PbTa₃S₆ (space group P6₃/mcm) by DFT (r2SCAN) -> cell volume per atom 21.8 A^3/atom
hexagonal GaTe (space group P63/mmc) by r2SCAN+D4 -> total magnetic moment per atom 0.00 Bohr magnetons per atom
Li₂HfN₂ (space group P3̄m1) by hybrid DFT (HSE06) -> calculated band gap E_g 2.94 eV
Hg₃BeSe₄ (space group I4̄2m) by r2SCAN+rVV10 -> ΔH_f -0.39 eV per atom
MoNi₈ (space group I4/mmm) by DFT (r2SCAN) -> cell volume per atom 10.9 A^3/atom
Ca₁₁Al₁₄O₃₂ (space group C2) by hybrid DFT (HSE06) -> ΔH_f -3.15 eV per atom
MnOs (space group Pmma) by DFT (r2SCAN) -> cell volume per atom 13.4 A^3/atom
Ba₃NbAs₃O (space group Pnma) by DD-r2SCANH with spin-orbit coupling -> calculated band gap E_g 1.90 eV